DFT results

1. ordered Ba0.5Sr0.5Ga2H2 (space group P-3m1): r2SCAN bulk modulus 48 GPa
2. LuBO3 (space group P21/m): r²SCANh computed band gap 5.87 eV